The reaction Al* + 3 F* + Ga(NMe2)3(g) → Al vacancy + AlF2(NMe2)(g) + GaF(NMe2)2(g) at a top Al atom (originally bonded to 5 F) on amorphous AlF₃ (1.39 nm^2 surface supercell) was studied in ωB97M-V//r2SCAN+rVV10 (remark: r2SCAN+rVV10 missed its lab check on which materials etch; one site of one small amorphous model), where its total reaction energy per atom removed equals 4.37 eV.
Within transition-state theory on PBEsol, one Ru adatom at the A step of Pt(111), the step with a square microfacet (remark: the same calculation in r2SCAN+rVV10 missed its lab check on barriers; the adatom is metastable, as it's lower once it enters or rearranges the surface; the prefactor is assumed, and may be tenfold off) is found to have a Γ_ex per path for step descent at 25 °C of 1.2e+10 s⁻¹, a Γ_ex per path for step descent at 100 °C of 3.6e+10 s⁻¹ and a Γ_ex per path for step descent at 250 °C of 1.3e+11 s⁻¹.
the gas-phase reaction CoCl(CO)4 → CoCl(CO)3 + CO was studied in a collision-limit estimate on PBE0-D3(BJ) (remark: not checked against measurements; a ground state's spin is unsure; at the collision or kT/h limit), where its common logarithm of an upper bound on the high-pressure-limit rate constant in s⁻¹ at 200 °C equals 13.0, its common logarithm of an upper bound on the high-pressure-limit rate constant in s⁻¹ at 300 °C equals 13.1 and its common logarithm of an upper bound on the high-pressure-limit rate constant in s⁻¹ at 400 °C equals 13.1.
Within rev-vdW-DF2, gaseous Ti(C6H10NO2)2(OtBu)2 (C6H10NO2 has SMILES CC([O-])=CC(=O)N(C)C) (from the crystal with space group C2/c, 2 formula units per primitive cell) is found to have a dipole moment of 7.77 D and a mean bond length ⟨d(Ti–O)⟩ of 1.974 Å.
Within r2SCAN+rVV10, a vacuum-separated Hf₀.₅Zr₀.₅O₂ (111) slab containing 8 cation planes and constructed from the non-centrosymmetric orthorhombic structure (space group Pca2_1) (polar axis along c, alternating Hf and Zr planes, 4 H₂O adsorbed on each surface and 1 H⁺ transferred from the positive to the negative surface per 45 Å² cell) (remark: not checked against measurements) is found to have an average nearest-neighbour bond length in cation plane 1 starting from the polarisation's positive face of 2.161 Å, an average nearest-neighbour bond length in cation plane 2 starting from the polarisation's positive face of 2.142 Å, an average nearest-neighbour bond length in cation plane 3 starting from the polarisation's positive face of 2.140 Å, an average nearest-neighbour bond length in cation plane 4 starting from the polarisation's positive face of 2.140 Å, an average nearest-neighbour bond length in cation plane 5 starting from the polarisation's positive face of 2.140 Å and an average nearest-neighbour bond length in cation plane 6 starting from the polarisation's positive face of 2.140 Å.
Within rev-vdW-DF2, Ni(cyclo[CCHCHCHCH])(CH2CHCH2) adsorbed on Al/Ni-terminated NiAl(110) precovered with 3.2 I per nm² (cell cross-section 0.94 nm^2) (remark: the layer rearranges into a higher form than its reference, and a lower one may exist) is found to have a net atoms-in-molecules (AIM) charge of the adsorbate of -1.25 e, a Δφ on adsorption of -0.27 eV and a largest harmonic frequency of the adsorbed species of 3117 1/cm.
Within optB88-vdW//rev-vdW-DF2, AlBr₃(ads) → AlBr₂(ads) + Br(ads) on the Mo(111) surface (remark: the same calculation in rev-vdW-DF2 missed its lab check) is found to have an activation barrier relative to the adsorbed reactant of 0.15 eV and a transition-state level on the energy profile, with the gas-phase reactant as zero of -3.95 eV.
An O atom (neighbours Ga at 1.81 Å (which has 4 O), Zn at 1.90 Å (4 O), Zn at 1.95 Å (3 O); 2.83 Å from the defect) at an O vacancy (charge +1; the missing O was bonded to 1 Ga and 3 Zn; nearest metals Zn at 1.4 Å, Zn at 2.1 Å, Zn at 2.2 Å, Ga at 2.3 Å and Zn at 3.4 Å) in a-GaZnO (Ga:Zn = 1:5) was studied in LAK on r2SCAN geometries (remark: a learned potential made the glass; this form is never the stable one in HSE06), where its spin-up minus spin-down s-electron count in the atomic PAW sphere equals 0.004 electrons and its p contribution to the atom's net spin in its projector augmented-wave (PAW) sphere equals 0.043 electrons.
Within RPBE//rev-vdW-DF2, the reaction cyclo[CH(SiCl2)CHCHCHCH]* → cyclo[CH(SiCl)CHCHCHCH]* + Cl* on Ni-terminated δ-Ni2Si(100) (axes b < a < c) (remark: not checked against measurements) is found to have a ΔE_rxn (species adsorbed separately) of -0.03 eV.
the aqueous conversion of [In(C2H4NO2)2(H2O)2]⁺ (octahedral, singlet, ligand bound by 2 amine N and 2 carboxyl O) to [In(C2H4NO2)(C2H5NO2)(OH)(H2O)2]⁺ (octahedral, singlet, ligand bound by 1 amine N and 2 carboxyl O, protonated at amine N) (balanced by liquid water; ligand, in any protonation state: glycinate) was studied in r2SCAN-D4/SMD//B3LYP-D4 with no outer waters (remark: not checked against measurements), where its standard-state Gibbs free energy change (25 °C) equals 11.4 kJ/mol.
the reaction PtOF(g) + e⁻ → PtF(g) + O⁻(g) was studied in ωB97M-V//ωB97X-D3(BJ) (remark: not checked against measurements; a ground state's spin is unsure), where its E_th (thermochemical, 0 K) equals 2.63 eV.
hydrogen interstitial defect in amorphous In-Ga-Zn oxide of metal composition In:Ga:Zn = 2:3:1 (charge +1, hydroxyl O bonded to Zn at 2.01 Å and In at 2.28 and 2.30 Å, next O at 2.36 Å from H) was studied in r2SCAN meta-GGA (remark: a learned potential made the glass; this method's wavenumbers just missed their lab check), where its harmonic O–H bond-stretching wavenumber equals 3689 1/cm, its O–H bond distance equals 0.970 Å and its Bader charge of H equals 0.59 e.
Within ωB97M-V//ωB97X-D3(BJ), bond cleavage in gaseous GaCl₂(NH₂)⁻ yielding GaCl(NH₂)⁻ and a neutral Cl atom (remark: not checked against measurements) is found to have a dissociation energy (T = 0 K) of 3.15 eV.
The reaction O-H* + MoCl5 → O-MoCl4* + HCl at a full inhibitor layer of ethanol (bound by EtOH + OH* → C2H5O* + H2O; 4.1 per nm²), less one molecule per cell, on amorphous TiO2 with 4.1 OH per nm² (1.46 nm² cell, gas at 10 Pa) was studied in transition-state theory on optB88-vdW//r2SCAN+rVV10 (remark: not checked against measurements; from a constrained structure, not a true saddle; one patch of a glass that a learned potential made; the products lie above the transition state; with estimated vibrations), where its log10 k_fwd (k_fwd in s⁻¹, adsorbed reactant) at 400 °C equals 5.3.
Within PBE0-D3(BJ)/SMD//B3LYP-D4, the breaking of the Ge-O bond in a cluster model of GeO₂, Ge(OH)F₂-OGe(OH)₃, on reaction with H₃PO₄ in the aqueous phase (associative pathway, 3 additional explicit waters, etchant concentration 1 mol/L) (remark: this method missed its lab check) is found to have a largest free energy barrier at 25 °C measured from the reactants or any preceding on- or off-pathway minimum of 30.7 kJ/mol and a base-10 logarithm of the per-bond Eyring rate in s⁻¹ at 25 °C and an etchant concentration of 1 mol L⁻¹ of 7.4.
Within DD-r2SCAN, a B_Si center in β-silicon nitride (lowest-energy configuration for each charge state) (remark: the supercell may bias an open shell's anisotropy; not checked against measurements) is found to have a P_min (q = 0), lowest principal value of the elastic dipole tensor P_ij (P > 0 for expansion) of -15.6 eV, an intermediate eigenvalue of the elastic dipole tensor in charge state 0 (positive for lattice expansion) of -8.6 eV and a highest principal component of the elastic dipole tensor, P_max (charge state 0, positive for expansion of the host) of -6.9 eV.